* Pd6AgZn (space group C2/m): r2SCAN formation energy -0.19 eV per atom
* Zr5As3S (space group No. 193): r2SCAN colour CIELAB (L*) 82, colour CIELAB (a*) -4, colour CIELAB (b*) 15, colour CIELAB (C*) 16